Computed values

binary-encounter-Bethe (BEB) theory on G0W0 levels//ωB97X-D3(BJ) predicts that gaseous SiBr2I2 (name: dibromodiiodosilane) (remark: this method missed its lab check) has a maximum total electron-impact ionization cross section of 22.2 Å².

CCSD(T)//ωB97X-D3(BJ) predicts that gaseous MnCpF (name: (cyclopentadienyl)fluoromanganese) (remark: not checked against measurements; a ground state's spin is unsure; the ion may have a lower form) has an EA_ad of 0.28 eV and an E(neutral) − E(anion) at the anion's equilibrium geometry of 1.52 eV.

r²SCAN+rVV10 gives the etch step (*N)(*O)2Si(OH) + H2O(g) → (*O)2Si(OH)2 + *NH (H2O breaking the Si-N back bond) on NH$_{2}$/OH/NH-terminated a-Si$_{2}$N$_{2}$O (1.7, 3.4 and 3.4 groups/nm², respectively) (four-coordinate Si site, Si-O = 1.62/1.63/1.63 Å and Si-N = 1.71 Å in the initial state, 1.71 Å bond dissociates, 1.18 nm² periodic cell) (remark: not checked against measurements; one patch of a glass that a learned potential made; one site of one small amorphous model; the surface is metastable, as it has a lower form) a reactant adsorption energy (negative if bound) of -1.01 eV and an energy change on forming the product from the separated reactants at the most favourable site identified of -0.48 eV.

PBEsol ΔSCF on HSE06 geometries predicts that an In atom (bonded to 5 O at 2.08 to 2.26 Å; 2.7 Å from the defect's centre; 0.8 Å into the bixbyite In2O3 from the interface) at an O vacancy with added F (charge +1; 1.4 Å into the amorphous Al2O3 from the interface) in a stack of amorphous Al$_{2}$O$_{3}$ film on bixbyite-phase In$_{2}$O$_{3}$(001) (remark: atoms' shifts narrowly missed their lab check; one small model of the interface) has a core-level In 3d binding-energy shift (relative to the mean line inside the bixbyite In2O3 without the defect) of 0.71 eV, an initial-state part of the In 3d shift (relative to the mean line inside the bixbyite In2O3 without the defect) of 0.60 eV and a final-state (screening) part of the In 3d shift (relative to the mean line inside the bixbyite In2O3 without the defect) of 0.11 eV.

HISS gives H interstitial in amorphous In-Ga-Mg-O (In:Ga:Mg = 1:1:1) (mean across sites) (remark: a learned potential made the glass; not checked against measurements; leaves out levels buried in the valence band, so may be too shallow; some of its traps are shallow in r2SCAN, and may ionise in a larger cell) an occupied Kohn–Sham defect level relative to the CBM, q = -1, hydroxyl beside two trapped electrons of -1.85 eV.

HSE06 gives an As dangling bond (backed by two Ga and one In) near the interface of Al2O3 on In0.5Ga0.5As(110) (1.0 Å into the In0.5Ga0.5As from interface 1, the upper (110) face of In0.5Ga0.5As against Al2O3, total charge 0, reaction: among the atoms of As• + HCl, a step that breaks As-Ga, Al-O, Al-O, Al-O, Al-Cl and O-H and forms As-Cl, Ga-O, Al-O, Al-H, O-Al, Al-O and Al-H) (remark: one path at one site in one model; may include a change elsewhere in the stack; the reactants have a lower arrangement; not checked against measurements) an E$_{IS}$ relative to neutral DB + HCl(g) of -0.51 eV.

r2SCAN predicts that Se_N at an (a+c)-type threading mixed dislocation in GaN [No. 186] (b = 1/3⟨11-23⟩, line direction [0001], slip plane (1$\bar{1}$00), lowest-energy core found, one defect every 10.4 Å along the line) has a distance between selenium and its closest atom in the bulk, charge +1 of 2.32 Å and a Löwdin charge of Se in the bulk, charge state +1 of 0.02 e.

PBEsol predicts that W$_{5}$Si$_{3}$ [No. 140] (W$_{5}$Si$_{3}$ structure, sheared on the (110) plane in the [1$\bar{1}$1] direction, all other stresses zero) (remark: not checked against measurements; the crystal gives way abruptly) has a shear strain (engineering) at peak stress of 21.9 %.

r2SCAN predicts that an O atom (neighbours Zn at 1.95 Å (which has 4 O), Zn at 1.99 Å (4 O), Zn at 2.01 Å (4 O), Zn at 2.11 Å (4 O)) in amorphous In-Ga-Zn-O (In:Ga:Zn = 1:3:6) (pristine, quenched model 6) (remark: not checked against measurements; a learned potential made the glass) has an initial-state O 1s core-level binding energy shift relative to the O average in the defect-free film of 0.14 eV.

harmonic transition-state theory on RPBE//rev-vdW-DF2 predicts that the reaction Rh(MeCp)(chd)* + O* → Rh(cyclo[CH2CHCHCHCHCH])(MeCp)* + OH* on Rh(100) (chd: 1,3-cyclohexadiene) (remark: a bond is so stretched that an adsorbate may be little more than its pieces) has a log10 of the reverse rate constant in s⁻¹ at 300 °C, per site at unit coverages of -3.0.

PBEsol on HSE06 geometries gives interstitial H (charge +1; 5.6 Å into the amorphous HfO2 from the interface; nearest its centre are H at 0.0 Å, O at 1.0 Å and O at 1.8 Å) in a stack of amorphous HfO$_{2}$ film on amorphous In$_{3}$GaZn$_{2}$O$_{8}$ (remark: atoms' shifts narrowly missed their lab check; one small model of the interface) an initial-state contribution to the defect-induced Hf 4f binding-energy shift of an atom 3.2 Å from the defect's center of 0.16 eV, an initial-state contribution to the defect-induced Hf 4f binding-energy shift of an atom 3.3 Å from the defect's center of 0.25 eV, a defect-induced chemical shift of the oxygen 1s binding energy (initial state, one atom, lower-valued of 2 environments at 3.4 Å from the defect centre) of 0.14 eV and an initial-state contribution to the defect-induced O 1s binding-energy shift ΔE$_{B}$ of an individual atom 3.4 Å from the defect center (algebraically higher of 2 distinct shifts at that distance) of 0.31 eV.

ωB97X-D3(BJ) predicts that the reactant adduct in the vapor-phase ligand-exchange step NbH$_{3}$F$_{2}$ + BH$_{3}$ → NbH$_{4}$F + BH$_{2}$F (in the singlet electronic state) has a Mayer BO (H-B, shorter additional reactant–reactant bond) of 0.68, a d(H–B) of the longer extra bond linking the two reactants of 1.27 Å, a MBO(H–B) for the longer additional inter-reactant bond of 0.65 and a q$_{Hirshfeld}$ (first reactant fragment) of 0.19 e.

transition-state theory on r²SCAN+rVV10 gives the etch step (*N)ZrF3 + HF(g) + H2O(g) → *NH + H2O(g) + ZrF4(g) (HF breaking the last Zr-N back bond, with H2O as the proton's relay; once the site has reacted with 2 HF; Zr in place of the reacting Si atom; the site also has a dative bond to *NH2) on (0001) surface of β-Si$_{3}$N$_{4}$ terminated by NH$_{2}$ (6.0 nm⁻²) and NH (6.0 nm⁻²) (cell area 1.50 nm²) (remark: this method missed its lab check on barriers; a higher saddle may lie on the way; the products lie above the transition state) a log10 of the rate constant in s⁻¹ for passage from the adsorbed state through the TS at 25 °C of -5.5, a log10 of the rate constant in s⁻¹ for passage from the adsorbed state through the TS at 250 °C of 2.2 and a log10 of the rate constant in s⁻¹ for passage from the adsorbed state through the TS at 600 °C of 6.2.

r2SCAN gives an O atom (bonded to 1 In and 3 Zn; 2.86 Å from the defect) at interstitial H (charge -1; as H on metal; nearest metals Zn at 1.7 Å, In at 1.9 Å, Zn at 2.2 Å, Zn at 3.3 Å and In at 3.5 Å) in amorphous In-Ga-Zn-O (In:Ga:Zn = 5:1:6) (remark: not checked against measurements; a learned potential made the glass; usually not the lowest form at this charge; without the cell's charged background, about 0.2 eV higher per unit of positive charge; with the core hole its sign may differ) an initial-state O 1s core-level binding energy shift relative to the O average in the defect-free film of 0.01 eV and an O 1s BE shift (initial state only, same atom, defective minus pristine) of 0.08 eV.

r²SCAN on HSE06 geometries gives Na on Al's site in wurtzite AlN [P63mc] (charge 0, spin 1, about Cs symmetry, nucleus: N with 3 Al at 1.82 to 1.84 Å and 1 Na at 2.20 Å, 3.55 Å from the atom with the most spin) (remark: in a test radical the isotropic part was over 25% off the all-electron value) a ¹⁴N Fermi contact hyperfine constant of 2.50 MHz and a nitrogen-14 anisotropic hyperfine parameter (A∥ − a)/2 of 2.29 MHz.

ωB97M-V/C-PCM//B3LYP-D4 predicts that H$_{2}$F$_{3}$⁻-mediated Si–N bond scission in the SiCN model cluster Si(CH$_{3}$)(OH)$_{2}$-NHSiH$_{3}$ in water (extra explicit waters: 3, etchant: 1 M, mechanism: associative) (remark: this method missed its lab check; the change with temperature is unreliable; ωB97M-V's Si-N barriers are far below those from measured etch rates) has a log10 of the Eyring rate constant per bond (s⁻¹) at 80 °C and 1 M etchant of 1.3.